r²SCAN predicts that CaYPd6B [F-43m] has a calculated density of 9.00 g cm⁻³, an atomisation energy per atom of 4.91 eV atom⁻¹ and a density of states at the Fermi level of 0.23 per eV per atom. r2SCAN+D4 predicts that LiCuS [R-3m] has a calculated density of 4.01 g cm⁻³ and a ΔE vs. competing phases of 53 meV per atom. r²SCAN gives La9Cu4Pd5O18 [P4/mmm] a calculated density of 7.68 g cm⁻³, a ΔE vs. competing phases of 317 meV per atom, an atomisation energy per atom of 5.61 eV atom⁻¹ and a density of states at the Fermi level of 0.24 per eV per atom. r²SCAN predicts that WB4 [P63/mmc] has a calculated density of 9.13 g cm⁻³, a ΔE vs. competing phases of 9 meV per atom, an atomisation energy per atom of 6.77 eV atom⁻¹ and a density of states at the Fermi level of 0.09 per eV per atom. r²SCAN predicts that NaMoO2 [P-1] has a calculated density of 5.93 g cm⁻³, a ΔE vs. competing phases of 15 meV per atom and an atomisation energy per atom of 5.04 eV atom⁻¹. r²SCAN predicts that PtSiP [P21/c] has a calculated density of 8.70 g cm⁻³, a ΔE vs. competing phases of 34 meV per atom and an atomisation energy per atom of 5.18 eV atom⁻¹. r2SCAN+rVV10 predicts that Al4As2S3 [Cmc21] has a calculated density of 2.92 g cm⁻³ and an atomisation energy per atom of 4.31 eV atom⁻¹. DFT-LDA predicts that Sc6Mg2Zn [I4/mmm] has a calculated density of 3.34 g cm⁻³, a ΔE vs. competing phases of 35 meV per atom and a density of states at the Fermi level of 1.75 per eV per atom. HSE gives ZnSi2C2 [R-3m] a calculated density of 3.87 g cm⁻³ and a ΔE vs. competing phases of 341 meV per atom. r²SCAN predicts that TiNbVB6 [P-6m2] has a calculated density of 5.53 g cm⁻³, a ΔE vs. competing phases of 21 meV per atom, an atomisation energy per atom of 6.75 eV atom⁻¹ and a density of states at the Fermi level of 0.35 per eV per atom. optB86b-vdW predicts that Pb5As4 [P-3m1] has a calculated density of 8.93 g cm⁻³, a ΔE vs. competing phases of 57 meV per atom and a density of states at the Fermi level of 0.41 per eV per atom. r2SCAN+rVV10 predicts that Sn4W7S14Cl8 [P3] has a calculated density of 5.36 g cm⁻³, a ΔE vs. competing phases of 45 meV per atom and an atomisation energy per atom of 4.81 eV atom⁻¹. r²SCAN predicts that ZrN [P63/mmc] has a calculated density of 7.23 g cm⁻³ and a density of states at the Fermi level of 0.099 per eV per atom. Experiment gives ZrN (phase not stated) a density of 7.09 g/cm³ (cubic). r²SCAN gives NaPrP2S6 [P21/c] a calculated density of 3.04 g cm⁻³ and a ΔE vs. competing phases of -30 meV per atom. r2SCAN+rVV10 gives Al2VS4 [P-3m1] a calculated density of 2.77 g cm⁻³, a ΔE vs. competing phases of 15 meV per atom and an atomisation energy per atom of 4.80 eV atom⁻¹. r²SCAN predicts that Ca3Mg2Al4Si4P2 [C2/m] has a calculated density of 2.34 g cm⁻³, a ΔE vs. competing phases of 41 meV per atom and an atomisation energy per atom of 3.88 eV atom⁻¹. r²SCAN gives HgZn10Pb [I41/amd] a calculated density of 8.92 g cm⁻³, an atomisation energy per atom of 1.45 eV atom⁻¹ and a density of states at the Fermi level of 0.203 per eV per atom. r²SCAN predicts that Al3B5 [R-3m] has a calculated density of 3.12 g cm⁻³, a ΔE vs. competing phases of 29 meV per atom, an atomisation energy per atom of 5.25 eV atom⁻¹ and a density of states at the Fermi level of 0.13 per eV per atom. r²SCAN predicts that NaPd4Sn4 [I4/m] has a calculated density of 7.37 g cm⁻³, a ΔE vs. competing phases of 125 meV per atom, an atomisation energy per atom of 3.75 eV atom⁻¹ and a density of states at the Fermi level of 0.36 per eV per atom. r2SCAN+rVV10 predicts that TlMg2SbO6 [R3] has a calculated density of 6.82 g cm⁻³ and a ΔE vs. competing phases of 7 meV per atom. r2SCAN+rVV10 predicts that CaPtHf2O6 [Cmmm] has a calculated density of 8.94 g cm⁻³ and an atomisation energy per atom of 6.94 eV atom⁻¹. r²SCAN gives Sr2NiH6 [Cmce] a calculated density of 3.95 g cm⁻³, a ΔE vs. competing phases of -27 meV per atom and an atomisation energy per atom of 3.01 eV atom⁻¹. r²SCAN predicts that Ca2ZnSb2 [Pm] has a calculated density of 4.65 g cm⁻³, a ΔE vs. competing phases of 6 meV per atom, an atomisation energy per atom of 3.10 eV atom⁻¹ and a density of states at the Fermi level of 0.04 per eV per atom. r²SCAN gives Nb8InSb [P4/mmm] a calculated density of 8.68 g cm⁻³, a ΔE vs. competing phases of 103 meV per atom, an atomisation energy per atom of 5.72 eV atom⁻¹ and a density of states at the Fermi level of 1.02 per eV per atom.